Simulation summary

When IrRuCo$_{2}$ (P4/mmm) is calculated with DFT (PBE), the magnetic moment is 0.48 μB/atom.
When PbZn2I6 (R3m) is calculated with MACE-MPA-0+D3(BJ) (machine-learned potential), the arithmetic mean of the Voigt and Reuss shear moduli is 8.28 GPa, the Young's modulus E in the Hill approximation is 21.52 GPa, the elastic stiffness constant C$_{11}$ is 36.46 GPa, the elastic stiffness constant C$_{12}$ is 21.85 GPa, the elastic stiffness constant C$_{13}$ is 6.82 GPa and the elastic stiffness constant C$_{33}$ is 25.35 GPa.
We ran DFT (PBEsol) on Sc5C3N (P63mc) and found that its lattice parameter along the a axis is 3.708 Å, its lattice constant c is 22.93 Å, its D$_{calc}$ is 3.344 g/cm^3, its mean distance to the closest neighbouring atom is 2.130 Å, its minimum first-shell distance around Sc is 2.059 Å and its largest Sc–ligand distance in the first coordination shell is 2.309 Å.
We ran DFT (PBE) on V$_{9}$FeC$_{6}$ (I4/m) and found that its highest spin moment of any atom is 1.230 Bohr magnetons.
When ThCu$_{2}$Sn$_{2}$ (P4/nmm) ((001) plane strained biaxially by +2%, remaining dimensions unchanged) is calculated with r2SCAN+SOC (remark: doubtful), the electronic DOS in a window of about ±0.2 eV centered on the Fermi energy is 0.301 states/eV per atom.
When α-Sn (at p = 1.5 GPa) is calculated with DFT-LDA, the lattice parameter along the a axis is 6.410 Å, the D$_{calc}$ is 5.986 g/cm^3, the mean distance to the closest neighbouring atom is 2.776 Å, the minimum first-shell distance around Sn is 2.776 Å, the largest Sn–ligand distance in the first coordination shell is 2.776 Å and the volumetric change is -3.039 %. In the lab, Sn (gray, Fd-3m) at ambient pressure shows a density of 5.76 g/cm³. In the lab, Sn (α (grey, cubic), Fd-3m) at ambient pressure shows a = 6.49 Å.
When TaSi$_{7}$C$_{8}$ (R3m) is calculated with GFN1-xTB (tight binding), the electronic DOS in a window of about ±0.4 eV centered on the Fermi energy is 0.154 states/eV per atom.
We ran optB88-vdW on ZrTa$_{2}$C$_{3}$ (P$\bar{3}$m1) (ε_[0001] = +1.6%, uniaxial) and found that its electronic DOS in a window of about ±0.2 eV centered on the Fermi energy is 0.302 states/eV per atom.
When Nb$_{2}$CoNiSi$_{2}$ (R$\bar{3}$m) is calculated with DFT (PBE) (remark: doubtful), the electronic DOS in a window of about ±0.2 eV centered on the Fermi energy is 0.485 states/eV per atom.
We ran DFT (PBEsol) on LaYAl$_{2}$O$_{6}$ (P4/mmm) and found that its bulk modulus B is 212 GPa.
We ran PET-OMat-S (machine-learned potential) on Zr$_{2}$FePt$_{3}$ (R$\bar{3}$m) and found that its E$_{form}$ is -0.74 eV per atom.
When Cd$_{4}$HgSe$_{5}$ (P3m1) is calculated with DFT (r2SCAN), the volume is 29.1 Å³ per atom.
When CdSiN$_{2}$ (R3m) (with the lattice vectors of ZnSiN$_{2}$) is calculated with DFT (PBE), the mean distance to the closest neighbouring atom is 1.775 Å and the mean bond length between the Cd site and its 4 nearest neighbours is 2.067 Å.
When NiS (R$\bar{3}$m) is calculated with DFT (PBE), the electronic DOS in a window of about ±0.4 eV centered on the Fermi energy is 0.674 states/eV per atom and the highest spin moment of any atom is 0.358 Bohr magnetons. Experiment gives NiS (B8 (NiAs type), P63/mmc) an ordered moment of 1.5 μB (for Ni, at 0 K).
We ran DFT-LDA on GeSiN2O (P21) (-1.2% biaxial strain in the (001) plane) and found that its volume is 12.5 Å³ per atom.
When YCo$_{4}$Al$_{8}$ (I4/mmm) is calculated with DFT (PBEsol), the D$_{calc}$ is 4.947 g/cm^3, the mean distance to the closest neighbouring atom is 2.539 Å, the lattice parameter along the a axis is 8.472 Å, the lattice constant c is 5.055 Å and the mean bond length between the Co site and its 10 nearest neighbours is 2.528 Å.